First-principles data

a-Y$_{0.9}$Si$_{0.1}$O$_{1.55}$/1L-MoS$_2$ insulator-semiconductor interface by r2SCAN with hybrid band edges (remark: a learned potential made the glass; this method failed its lab check) → conduction band lineup (Y$_{0.9}$Si$_{0.1}$O$_{1.55}$ measured from MoS$_2$) 3.695 eV, valence band lineup (MoS$_2$ measured from Y$_{0.9}$Si$_{0.1}$O$_{1.55}$) 0.24 eV
CdZnTe$_2$(001)–Tb interface by r2SCAN with HSE06 band edges (remark: this method failed a lab check: a barrier's change between two contacts on one III–V crystal; this method failed a lab check: a barrier's change between two nitrides or other such compounds on Si or Ge; 4f levels left out) → n-type Schottky barrier 0.09 eV, p-type Schottky barrier 1.39 eV
a-In$_2$Si$_2$O$_7$/1L-WSe$_2$ insulator-semiconductor interface by r2SCAN with hybrid band edges (remark: a learned potential made the glass; this method failed its lab check) → conduction band lineup (In$_2$Si$_2$O$_7$ measured from WSe$_2$) -0.42 eV, valence band lineup (WSe$_2$ measured from In$_2$Si$_2$O$_7$) 3.853 eV
Cu(001) deposited on Y$_2$O$_3$(110) by r2SCAN+rVV10 with HSE06 band edges → n-type Schottky barrier 2.28 eV
AuCu on H-terminated diamond(001) by r2SCAN with HSE06 band edges (remark: this method failed its lab check) → n-type Schottky barrier 4.96 eV, p-type Schottky barrier 0.34 eV
Be(0001) deposited on KCl(110) by r2SCAN+rVV10 with HSE06 band edges → n-type Schottky barrier 3.38 eV
β-Ta$_2$N(0001)/tetragonal CuBSe$_2$(103) by r2SCAN+rVV10 with HSE06 band edges (remark: this method failed a lab check: a barrier's change between two metals on one substrate) → n-type Schottky barrier 1.41 eV, p-type Schottky barrier 0.93 eV
a-Al$_{0.6}$Sc$_{0.4}$O$_{1.5}$/GaSb insulator-semiconductor interface by r2SCAN with hybrid band edges (remark: a learned potential made the glass; this method failed its lab check) → conduction band lineup (Al$_{0.6}$Sc$_{0.4}$O$_{1.5}$ measured from GaSb) 2.266 eV, valence band lineup (GaSb measured from Al$_{0.6}$Sc$_{0.4}$O$_{1.5}$) 3.733 eV
rhombohedral Ni$_3$Se$_2$(10$\bar{1}$1)/orthorhombic Zn$_2$SnO$_4$(001) [spinel (100)] by r2SCAN+rVV10 with HSE06 band edges (remark: this method failed a lab check: a barrier's change between two metals on one substrate) → n-type Schottky barrier 0.49 eV, p-type Schottky barrier 2.32 eV
AlGaAs$_2$(001)–PtSi interface by r2SCAN with HSE06 band edges (remark: this method failed a lab check: a barrier's change between two contacts on one III–V crystal; this method failed a lab check: a barrier's change between two nitrides or other such compounds on Si or Ge) → n-type Schottky barrier 0.93 eV, p-type Schottky barrier 0.81 eV
monolayer WS2 on HfSiS by r2SCAN+rVV10 with HSE06 band edges (remark: this method failed a lab check: a barrier's change between two contacts, against spectra) → n-type Schottky barrier 1.014 eV, p-type Schottky barrier 1.052 eV
Pmmn CuTe(001) on Ibam SiSe2(100) by r2SCAN+rVV10 with HSE06 band edges (remark: this method failed a lab check: a barrier's change between two metals on one substrate) → n-type Schottky barrier 1.04 eV, p-type Schottky barrier 1.62 eV
HfSn on Ge(111) by r2SCAN with HSE06 band edges (remark: this method failed its lab check) → n-type Schottky barrier 0.49 eV, p-type Schottky barrier 0.16 eV
CdSe(0001)–Sr interface by r2SCAN with HSE06 band edges (remark: this method failed a lab check: a barrier's change between two contacts on one III–V crystal; this method failed a lab check: a barrier's change between two nitrides or other such compounds on Si or Ge) → n-type Schottky barrier -0.51 eV, p-type Schottky barrier 1.93 eV
hexagonal Ti$_2$AlC(0001)/cubic RbCl(110) by r2SCAN+rVV10 with HSE06 band edges (remark: this method failed a lab check: a barrier's change between two metals on one substrate) → n-type Schottky barrier 0.57 eV, p-type Schottky barrier 5.72 eV
1L-HfS$_2$ on a TaS$_2$ electrode by r2SCAN+rVV10 with HSE06 band edges (remark: this method failed a lab check: a barrier's change between two contacts, against spectra) → n-type Schottky barrier 1.178 eV, p-type Schottky barrier 0.875 eV
a-Ti$_{0.8}$Tm$_{0.2}$O$_{1.9}$/4H-SiC insulator-semiconductor interface by r2SCAN with hybrid band edges (remark: a learned potential made the glass; this method failed a lab check: barrier for electrons; 4f levels left out) → conduction band lineup (Ti$_{0.8}$Tm$_{0.2}$O$_{1.9}$ measured from 4H-SiC) -0.331 eV
Im-3m Mo(110) on Pnma YF3(010) by r2SCAN+rVV10 with HSE06 band edges (remark: this method failed a lab check: a barrier's change between two metals on one substrate) → n-type Schottky barrier 3.33 eV, p-type Schottky barrier 6.98 eV
I41/amd YSi2(001) on Fm-3m CaTe(100) by r2SCAN+rVV10 with HSE06 band edges (remark: this method failed a lab check: a barrier's change between two metals on one substrate) → n-type Schottky barrier 1.35 eV, p-type Schottky barrier 0.67 eV
cubic YSb(100)/tetragonal CsAgO(110) by r2SCAN+rVV10 with HSE06 band edges (remark: this method failed a lab check: a barrier's change between two metals on one substrate) → n-type Schottky barrier 0.45 eV, p-type Schottky barrier 2.29 eV
AlGaSb$_2$(110)–TaSi$_2$ interface by r2SCAN with HSE06 band edges (remark: this method failed a lab check: a barrier's change between two contacts on one III–V crystal; this method failed a lab check: a barrier's change between two nitrides or other such compounds on Si or Ge) → n-type Schottky barrier 0.36 eV, p-type Schottky barrier 0.49 eV
Tl(0001) deposited on polar orthorhombic hafnia-structured HfO$_2$(110) by r2SCAN+rVV10 with HSE06 band edges → n-type Schottky barrier 2.49 eV
W(110) deposited on zinc blende-structured BN(110) by r2SCAN+rVV10 with HSE06 band edges → n-type Schottky barrier 3.12 eV
ZnO(0001)–Ni$_5$Ga$_3$ interface by r2SCAN with HSE06 band edges (remark: this method failed its lab check) → n-type Schottky barrier 0.69 eV, p-type Schottky barrier 1.81 eV
AlAs(001)–HfGe$_2$ interface by r2SCAN with HSE06 band edges (remark: this method failed a lab check: a barrier's change between two contacts on one III–V crystal; this method failed a lab check: a barrier's change between two nitrides or other such compounds on Si or Ge) → n-type Schottky barrier 0.94 eV, p-type Schottky barrier 1.05 eV
Au5Sn on H-terminated diamond(110) by r2SCAN with HSE06 band edges (remark: this method failed its lab check) → n-type Schottky barrier 4.92 eV, p-type Schottky barrier 0.38 eV
hexagonal Nb$_4$AlC$_3$(0001)/tetragonal CuGaTe$_2$(103) by r2SCAN+rVV10 with HSE06 band edges (remark: this method failed a lab check: a barrier's change between two metals on one substrate) → n-type Schottky barrier 0.87 eV, p-type Schottky barrier 0.33 eV
c-BN(001)–ScAl$_3$ interface by r2SCAN with HSE06 band edges (remark: this method failed its lab check) → n-type Schottky barrier 2.90 eV, p-type Schottky barrier 2.88 eV
Ru(0001) deposited on Sb$_2$O$_3$(100) by r2SCAN+rVV10 with HSE06 band edges → n-type Schottky barrier 1.33 eV
cubic TbHg(110)/orthorhombic AlGaN$_2$(100) [wurtzite (11-20)] by r2SCAN+rVV10 with HSE06 band edges (remark: this method failed a lab check: a barrier's change between two metals on one substrate; 4f levels left out) → n-type Schottky barrier 2.08 eV, p-type Schottky barrier 2.31 eV
hexagonal YCu$_5$(10$\bar{1}$0)/tetragonal LaCuOSe(101) by r2SCAN+rVV10 with HSE06 band edges (remark: this method failed a lab check: a barrier's change between two metals on one substrate) → n-type Schottky barrier 0.95 eV, p-type Schottky barrier 1.67 eV
bct In(101)/tetragonal NbO$_2$(100) by r2SCAN+rVV10 with HSE06 band edges (remark: this method failed a lab check: a barrier's change between two metals on one substrate) → n-type Schottky barrier 0.41 eV, p-type Schottky barrier 1.11 eV